Calculated properties

According to r2SCAN, oxygen vacancy in amorphous mixed In–Ga oxide, metal ratio In:Ga = 1:2 (average over sites) (remark: a learned potential made the glass; not checked against measurements) has a lowest single-hop barrier (charge +2, the vacancy moves) of 0.68 eV.
At the HISS level, interstitial H in amorphous InGaZnO4 of low density (4.75 g/cm³) (mean over sites) (remark: a learned potential made the glass; not checked against measurements; in r2SCAN it would probably ionise first at some sites; a larger cell would probably lower r2SCAN's barrier at some sites) shows a lowest single-hop barrier (charge -1, from H on metal to a hydroxyl) of 1.44 eV.
At the HSE06 level, H_O in a-GaZnO (Ga:Zn = 2:1) (average over 8 sites with 3 Ga around the site) (remark: a learned potential made the glass; not checked against measurements) shows a lowest single-hop barrier (charge +1, from H on metal to a hydroxyl) of 1.41 eV and a lowest single-hop barrier (charge +1, H moves among the metals) of 1.86 eV.
According to DD-PBE0, O vacancy in amorphous In–Ga–Zn–O with a cation ratio In:Ga:Zn of 1:4:1 (average over sites) (remark: a learned potential made the glass; not checked against measurements) has a lowest single-hop barrier (charge +2, the vacancy moves) of 0.77 eV.
According to HISS, interstitial H2 in a-InGaZnO with In:Ga:Zn = 2:1:3 (averaged over sites lining the voids) (remark: a learned potential made the glass; not checked against measurements) has a lowest single-hop barrier (charge 0, from H2 to one H on metal and a hydroxyl) of 0.56 eV and a lowest single-hop barrier (charge 0, H2 moves to another place) of 1.04 eV.
According to HSE06, substitutional hydrogen on an oxygen site, H_O, in amorphous indium gallium zinc oxide (In:Ga:Zn = 1:1:4) (average over 3 sites with 4 Zn around the site) (remark: a learned potential made the glass; not checked against measurements; in r2SCAN it would probably ionise first at some sites) has a lowest single-hop barrier (charge +1, from H on metal to a hydroxyl) of 1.52 eV and a lowest single-hop barrier (charge +1, H moves among the metals) of 1.82 eV.
According to HSE06, two H at a single O vacancy site in amorphous In Zn oxide with In and Zn in the atomic ratio 1:1 (average over sites) (remark: a learned potential made the glass; not checked against measurements) has a lowest single-hop barrier (charge 0, H moves among the metals) of 0.66 eV.
At the HSE06 level, amorphous indium gallium zinc oxide (In:Ga:Zn = 2:2:1 in atomic ratio) with interstitial hydrogen (averaged across 4 hydroxyl sites whose O is coordinated to 2 In and 1 Zn) (remark: a learned potential made the glass; not checked against measurements) shows a lowest single-hop barrier (charge +1, the proton moves to another O) of 0.83 eV.
According to HSE06, amorphous indium gallium zinc oxide (In:Ga:Zn = 10:1:1 in atomic ratio) with interstitial hydrogen (average over 3 sites with 1 In around the site) (remark: a learned potential made the glass; not checked against measurements; in r2SCAN it would probably ionise first at some sites) has a lowest single-hop barrier (charge -1, H moves among the metals) of 0.56 eV.
According to HISS, amorphous gallium zinc oxide (Ga:Zn = 1:2 in atomic ratio) with interstitial hydrogen (average over sites) (remark: a learned potential made the glass; not checked against measurements; in r2SCAN it would probably ionise first at some sites; a larger cell would probably lower r2SCAN's barrier at some sites) has a lowest single-hop barrier (charge -1, from H on metal to a hydroxyl) of 1.53 eV.
According to HSE06 (relaxed in HSE06), amorphous gallium zinc oxide (Ga:Zn = 1:1 in atomic ratio) with interstitial hydrogen (average over sites) (remark: a learned potential made the glass; not checked against measurements) has a lowest single-hop barrier (charge +1, the proton moves to another O) of 0.74 eV.
According to HSE06, amorphous indium gallium zinc oxide (In:Ga:Zn = 1:2:1 in atomic ratio) with interstitial hydrogen (averaged across 5 hydroxyl sites whose O is coordinated to 1 In and 1 Ga) (remark: a learned potential made the glass; not checked against measurements) has a lowest single-hop barrier (charge +1, the proton moves to another O) of 0.88 eV.
At the HSE06 (relaxed in HSE06) level, two H sitting in one O vacancy of amorphous In-Ga-Zn oxide having In:Ga:Zn = 2:1:1 (average over sites) (remark: a learned potential made the glass; not checked against measurements) shows a lowest single-hop barrier (charge 0, H moves among the metals) of 0.54 eV and a lowest single-hop barrier (charge 0, from two H on metals to one H on metal and a hydroxyl) of 1.00 eV.
At the HSE06 (relaxed in HSE06) level, an O vacancy holding one H in amorphous In-Ga-Zn oxide (In:Ga:Zn = 5:1:6) (mean over sites) (remark: a learned potential made the glass; not checked against measurements; in r2SCAN it would probably ionise first at some sites) shows a lowest single-hop barrier (charge +1, from H on metal to a hydroxyl) of 1.14 eV and a lowest single-hop barrier (charge +1, H moves among the metals) of 1.37 eV.
At the r2SCAN level, the interstitial H2 molecule in In2O3 (amorphous) (averaged over sites lining the voids) (remark: a learned potential made the glass; not checked against measurements) shows a lowest single-hop barrier (charge 0, H2 moves to another place) of 0.80 eV and a lowest single-hop barrier (charge 0, from H2 to one H on metal and a hydroxyl) of 0.36 eV.
According to r2SCAN, O vacancy in amorphous In–Ga–Zn–O with a cation ratio In:Ga:Zn of 1:1:2 (average over sites) (remark: a learned potential made the glass; not checked against measurements) has a lowest single-hop barrier (charge +2, the vacancy moves) of 0.67 eV.